Task: estimate the PET-OMAD-S+D3(BJ) (machine-learned potential) result for Al3InAsSb3 (space group R3m).
Answer: formation energy from the elements -0.07 eV/atom

Q: What does PBE give for defect chalcopyrite CdGa2Se4 (space group I-4)?
A: The formation energy from the elements is -0.63 eV/atom.

Q: What does LDA give for a 2D slab of TaWS2Te2 (space group Cm) (layer count 1) (remark: doubtful: it includes the strain energy of another functional's geometry)?
A: The formation energy from the elements is -0.55 eV/atom.

Q: What does SevenNet-l3i5 (machine-learned potential) give for MgZnSi2P3N (space group P1)?
A: The formation energy from the elements is -0.43 eV/atom.

Q: What does LDA give for KFe2S3 (space group Cmcm) (remark: doubtful: it includes the strain energy of another functional's geometry)?
A: The formation energy from the elements is -0.86 eV/atom.

Q: What does PET-OMat-S (machine-learned potential) give for Nb6AlIr (space group Pm-3)?
A: The formation energy from the elements is -0.32 eV/atom.

Q: What does PBEsol give for RbBSe3 (space group P21/c)?
A: The formation energy from the elements is -0.55 eV/atom.

Q: What does optB88-vdW give for ordered Hf0.5Zr0.5W2 (space group F-43m) (remark: doubtful: it includes the strain energy of another functional's geometry)?
A: The formation energy from the elements is -0.16 eV/atom.

Q: What does r²SCAN give for Sn2SiGe7C10 (space group C2)?
A: The formation energy from the elements is 0.37 eV/atom.

Task: estimate the LDA result for B6N3As2P (space group P31m).
Answer: formation energy from the elements -0.15 eV/atom

Q: What does BLYP+D3 give for GaAl3Sb4 (space group R3m) (remark: doubtful: it includes the strain energy of another functional's geometry)?
A: The formation energy from the elements is -0.36 eV/atom.

Q: What does RPBE give for HfTiSi4 (space group F222) (remark: doubtful: it includes the strain energy of another functional's geometry)?
A: The formation energy from the elements is -0.47 eV/atom.